Simulation summary

Task: estimate the harmonic transition-state theory on rev-vdW-DF2 result for bond scission in SiCl₂N(C(CH₃)(NCH(CH₃)₂))(CH(CH₃)₂)* giving iPr-amd* + SiCl₂* on NiSi(111) with mixed Ni/Si termination (iPr-amd: N,N'-diisopropylacetamidinate) (remark: this method missed its lab check on barriers).
Answer: log10 of the forward rate constant in s⁻¹ at 200 °C 2.6, log10 of the forward rate constant in s⁻¹ at 300 °C 4.3, log10 of the forward rate constant in s⁻¹ at 400 °C 5.5 and base-10 logarithm of the per-site reverse rate constant in s⁻¹ at 300 °C and unit coverages -1.5

Q: What does harmonic transition-state theory on rev-vdW-DF2 give for the elementary step SiH₂Cl* + * → SiHCl* + H* on NbSi₂(101̄2) with Si termination (remark: this method missed its lab check on barriers)?
A: The log10 of the forward rate constant in s⁻¹ at 200 °C is 12.3, the log10 of the forward rate constant in s⁻¹ at 300 °C is 12.5, the log10 of the forward rate constant in s⁻¹ at 400 °C is 12.7 and the base-10 logarithm of the per-site reverse rate constant in s⁻¹ at 300 °C and unit coverages is 8.7.

Q: What does harmonic transition-state theory on rev-vdW-DF2 give for AlF_ads + H_ads → Al_ads + HF_ads on the (111) surface of rhodium (remark: this method missed its lab check on barriers; only an estimate, as no saddle converged)?
A: The log10(kf/s⁻¹) at 200 °C, per site at unit coverages is -11.1, the log10(kf/s⁻¹) at 300 °C, per site at unit coverages is -6.7, the log10(kf/s⁻¹) at 400 °C, per site at unit coverages is -3.6 and the base-10 logarithm of the per-site reverse rate constant in s⁻¹ at 300 °C and unit coverages is 12.6.

Task: estimate the harmonic transition-state theory on RPBE//rev-vdW-DF2 result for the elementary step CH₃C* → CH₂C* + H* at the Al/Ni-terminated (110) surface of NiAl.
Answer: log10 of the forward rate constant in s⁻¹ at 200 °C 3.1, log10 of the forward rate constant in s⁻¹ at 300 °C 4.7, log10 of the forward rate constant in s⁻¹ at 400 °C 5.9 and base-10 logarithm of the per-site reverse rate constant in s⁻¹ at 300 °C and unit coverages 7.6

Q: What does harmonic transition-state theory on rev-vdW-DF2 give for *CH₂C(O)CHC(CH₂)O → *CH₂C(O)CHC(CH)O + *H on Ru(0001) predosed with oxygen to 3.9 atoms nm⁻² (simulation cell of 1.02 nm² in the surface plane) (remark: this method missed its lab check on clean surfaces' barriers; the layer rearranges into a higher form than its reference, and a lower one may exist)?
A: The log10 of the forward rate constant in s⁻¹ at 200 °C is 0.6, the log10 of the forward rate constant in s⁻¹ at 300 °C is 2.9, the log10 of the forward rate constant in s⁻¹ at 400 °C is 4.4 and the base-10 logarithm of the per-site reverse rate constant in s⁻¹ at 300 °C and unit coverages is 10.8.

Q: What does harmonic transition-state theory on optB88-vdW//rev-vdW-DF2 give for the reaction CH2C* → CHC* + H* on Ni(111) (remark: the same calculation in rev-vdW-DF2 missed its lab check on barriers)?
A: The log10 of the forward rate constant in s⁻¹ at 200 °C is 4.1, the log10 of the forward rate constant in s⁻¹ at 300 °C is 5.6, the log10 of the forward rate constant in s⁻¹ at 400 °C is 6.7 and the base-10 logarithm of the per-site reverse rate constant in s⁻¹ at 300 °C and unit coverages is 5.4.

Task: estimate the harmonic transition-state theory on rev-vdW-DF2 result for the reaction MoCl4* → MoCl3* + Cl* on Mo(110) precovered with 7.1 CH3 per nm² (1.12 nm² cell) (remark: this method missed its lab check on clean surfaces' barriers; may be too fast, as any rise to the separated fragments isn't counted).
Answer: log10 of the forward rate constant in s⁻¹ at 200 °C 6.1, log10 of the forward rate constant in s⁻¹ at 300 °C 7.2, log10 of the forward rate constant in s⁻¹ at 400 °C 8.1 and common logarithm of the reaction probability per surface collision from the gas phase at 300 °C, layer blocking not included 0.0

Task: estimate the harmonic transition-state theory on RPBE//rev-vdW-DF2 result for Al(CH₃)₃I* dissociation into Al(CH₃)₂I* and CH₃* on the Al/Sc-terminated Al₃Sc(111) surface (remark: an adsorbate has partly split; no saddle, as the path falls straight to the products).
Answer: log10 of the forward rate constant in s⁻¹ at 200 °C 6.5, log10 of the forward rate constant in s⁻¹ at 300 °C 7.5 and log10 of the forward rate constant in s⁻¹ at 400 °C 8.1

Task: estimate the harmonic transition-state theory on RPBE//rev-vdW-DF2 result for the fragmentation of adsorbed CH₂CHCH into C₂H₂ and CH₂ adspecies on Si-terminated CoSi₂(111).
Answer: log10 of the forward rate constant in s⁻¹ at 200 °C 3.0, log10 of the forward rate constant in s⁻¹ at 300 °C 4.8, log10 of the forward rate constant in s⁻¹ at 400 °C 6.0 and base-10 logarithm of the per-site reverse rate constant in s⁻¹ at 300 °C and unit coverages 4.7

Task: estimate the harmonic transition-state theory on r2SCAN+rVV10//rev-vdW-DF2 result for the dissociation of SiH₂N(C(CH₃)(NCH₃))(CH₃)* into SiHN(C(CH₃)(NCH₃))(CH₃)* and H* on Cu(111) (remark: the same calculation in rev-vdW-DF2 missed its lab check on barriers).
Answer: log10 of the forward rate constant in s⁻¹ at 200 °C 8.9, log10 of the forward rate constant in s⁻¹ at 300 °C 9.7, log10 of the forward rate constant in s⁻¹ at 400 °C 10.2 and base-10 logarithm of the per-site reverse rate constant in s⁻¹ at 300 °C and unit coverages 10.9

Q: What does harmonic transition-state theory on r2SCAN+rVV10//rev-vdW-DF2 give for the elementary step AlH(CH₃)Cl* + * → Al(CH₃)Cl* + H* on Al₃Ta(110) with Al termination (remark: the same calculation in rev-vdW-DF2 missed its lab check on barriers)?
A: The log10 of the forward rate constant in s⁻¹ at 200 °C is 6.4, the log10 of the forward rate constant in s⁻¹ at 300 °C is 7.7, the log10 of the forward rate constant in s⁻¹ at 400 °C is 8.7 and the log10 of the reactive sticking probability at 300 °C is 0.0.

Q: What does harmonic transition-state theory on rev-vdW-DF2 give for MoF₄(a) → MoF₃(a) + F(a) on the Si-terminated (112) face of the tetragonal polymorph of MoSi₂ (remark: this method missed its lab check on barriers; the saddle is mainly another motion than the bond's breaking)?
A: The log10 of the forward rate constant in s⁻¹ at 200 °C is 11.4, the log10 of the forward rate constant in s⁻¹ at 300 °C is 11.6, the log10 of the forward rate constant in s⁻¹ at 400 °C is 11.7 and the base-10 logarithm of the per-site reverse rate constant in s⁻¹ at 300 °C and unit coverages is 2.4.

Q: What does harmonic transition-state theory on RPBE//rev-vdW-DF2 give for the elementary step Ta(NH₂)Br₂* → Ta(HBr)(NH)Br* on the N termination of ε-TaN(101̄1) (remark: only an estimate, as no saddle converged)?
A: The log10 of the forward rate constant in s⁻¹ at 200 °C is -1.9, the log10 of the forward rate constant in s⁻¹ at 300 °C is 0.7, the log10 of the forward rate constant in s⁻¹ at 400 °C is 2.6 and the log10 kb(300 °C) in s⁻¹, backward reaction is 11.8.

Task: estimate the harmonic transition-state theory on rev-vdW-DF2 result for the Al(C₂H₅)₃* + CoCl₂* → Al(C₂H₅)₃Cl* + CoCl* step on the (110) surface of CoAl with mixed Al/Co termination (remark: this method missed its lab check on barriers; only an estimate, as no saddle converged).
Answer: log10(kf/s⁻¹) at 200 °C, per site at unit coverages 12.2, log10(kf/s⁻¹) at 300 °C, per site at unit coverages 12.1 and log10(kf/s⁻¹) at 400 °C, per site at unit coverages 12.1

Task: estimate the harmonic transition-state theory on rev-vdW-DF2 result for the reaction Pt(cyclo[CH2CH2CHCHCH2CHCHCH])* → Pt* + cyclo[CH2CH2CHCHCH2CHCHCH]* on Si-terminated PtSi(011) (axes b < a < c) (remark: this method missed its lab check on barriers; a much lower path may exist; no saddle, and the path may rise further).
Answer: log10 of the forward rate constant in s⁻¹ at 200 °C 0.6, log10 of the forward rate constant in s⁻¹ at 300 °C 2.9 and log10 of the forward rate constant in s⁻¹ at 400 °C 4.6

Q: What does harmonic transition-state theory on optB88-vdW//rev-vdW-DF2 give for the reaction cyclo[C(CH3)(SiH3)CHCHCHCH]* → (MeCp)* + SiH3* on Sc/Si-terminated ScSi(010) (axes c < a < b) (remark: the same calculation in rev-vdW-DF2 missed its lab check on barriers; the program warned about an electronic state; it probably has a faster way to split)?
A: The log10 of the forward rate constant in s⁻¹ at 200 °C is 8.8, the log10 of the forward rate constant in s⁻¹ at 300 °C is 9.6, the log10 of the forward rate constant in s⁻¹ at 400 °C is 10.2, the base-10 logarithm of the per-site reverse rate constant in s⁻¹ at 300 °C and unit coverages is -2.0 and the log10 of the reactive sticking probability at 300 °C is 0.0.

Q: What does harmonic transition-state theory on optB88-vdW//rev-vdW-DF2 give for the elementary step CH₂NH* → CH₂N* + H* at the Co/Si-terminated (100) surface of CoSi (remark: the same calculation in rev-vdW-DF2 missed its lab check on barriers)?
A: The log10 of the forward rate constant in s⁻¹ at 200 °C is 0.1, the log10 of the forward rate constant in s⁻¹ at 300 °C is 2.5, the log10 of the forward rate constant in s⁻¹ at 400 °C is 4.1, the base-10 logarithm of the per-site reverse rate constant in s⁻¹ at 300 °C and unit coverages is 5.6 and the log10 of the reactive sticking probability at 300 °C is -0.1.

Task: estimate the harmonic transition-state theory on r2SCAN+rVV10//rev-vdW-DF2 result for the reaction Hf(Cp)* + H* → Hf* + CpH* on Si-terminated HfSi(210) (axes b < c < a) (remark: the same calculation in rev-vdW-DF2 missed its lab check on barriers; only an estimate, as no saddle converged).
Answer: log10(kf/s⁻¹) at 200 °C, per site at unit coverages -22.3, log10(kf/s⁻¹) at 300 °C, per site at unit coverages -16.2, log10(kf/s⁻¹) at 400 °C, per site at unit coverages -12.0 and base-10 logarithm of the per-site reverse rate constant in s⁻¹ at 300 °C and unit coverages 6.8

Task: estimate the harmonic transition-state theory on r2SCAN+rVV10//rev-vdW-DF2 result for O₃* dissociation to O₂* + O* at the (111) surface of platinum (remark: the same calculation in rev-vdW-DF2 missed its lab check on barriers; it probably has a faster way to split).
Answer: log10 of the forward rate constant in s⁻¹ at 200 °C 11.8, log10 of the forward rate constant in s⁻¹ at 300 °C 11.9, log10 of the forward rate constant in s⁻¹ at 400 °C 12.0, base-10 logarithm of the per-site reverse rate constant in s⁻¹ at 300 °C and unit coverages -4.5 and log10 of the reactive sticking probability at 300 °C 0.0

Q: What does harmonic transition-state theory on r2SCAN+rVV10//rev-vdW-DF2 give for the fragmentation of adsorbed MoO(OH)Cl₂ into MoOCl₂ and OH adspecies on Si-terminated Mo₅Si₃(110) (remark: the same calculation in rev-vdW-DF2 missed its lab check on barriers; a bond is so stretched that an adsorbate may be little more than its pieces; the barrier may be far too high, as the path may not begin at the reactant's lowest pose; no saddle, as the path falls straight to the products)?
A: The log10 of the forward rate constant in s⁻¹ at 200 °C is 7.4, the log10 of the forward rate constant in s⁻¹ at 300 °C is 8.2 and the log10 of the forward rate constant in s⁻¹ at 400 °C is 8.8.

Q: What does harmonic transition-state theory on r2SCAN+rVV10//rev-vdW-DF2 give for iodine transfer from adsorbed SiI₃N(C(CH₃)(NCH₃))(CH₃) to the Ru/Si-terminated CsCl-type RuSi(110) surface leaving adsorbed SiI₂N(C(CH₃)(NCH₃))(CH₃) (remark: the same calculation in rev-vdW-DF2 missed its lab check on barriers; a lower, chelated state may have been missed)?
A: The log10 of the forward rate constant in s⁻¹ at 200 °C is 10.0, the log10 of the forward rate constant in s⁻¹ at 300 °C is 10.5 and the log10 of the forward rate constant in s⁻¹ at 400 °C is 10.8.

Task: estimate the harmonic transition-state theory on RPBE//rev-vdW-DF2 result for the CH₃C(C)CH* → CH₃CC* + CH* reaction on aluminum-terminated γ-TiAl(110).
Answer: log10 of the forward rate constant in s⁻¹ at 200 °C 5.0, log10 of the forward rate constant in s⁻¹ at 300 °C 6.3, log10 of the forward rate constant in s⁻¹ at 400 °C 7.3 and base-10 logarithm of the per-site reverse rate constant in s⁻¹ at 300 °C and unit coverages 4.1

Q: What does harmonic transition-state theory on optB88-vdW//rev-vdW-DF2 give for the reaction CCCH2CH(O)CC* → CCCH2CHO* + C2* on W(110) (remark: the same calculation in rev-vdW-DF2 missed its lab check on barriers; the barrier may be too low, as DFT didn't follow the whole path)?
A: The log10 of the forward rate constant in s⁻¹ at 200 °C is 7.2, the log10 of the forward rate constant in s⁻¹ at 300 °C is 8.4, the log10 of the forward rate constant in s⁻¹ at 400 °C is 9.2 and the base-10 logarithm of the per-site reverse rate constant in s⁻¹ at 300 °C and unit coverages is 5.1.

Task: estimate the harmonic transition-state theory on r2SCAN+rVV10//rev-vdW-DF2 result for the reaction cyclo[CCCHCHCH]* → CHCHCHCC* on Al-terminated θ-CuAl2(001) (remark: the same calculation in rev-vdW-DF2 missed its lab check on barriers; the surface itself rearranges).
Answer: log10 of the forward rate constant in s⁻¹ at 200 °C -4.7, log10 of the forward rate constant in s⁻¹ at 300 °C -1.5 and log10 of the forward rate constant in s⁻¹ at 400 °C 0.7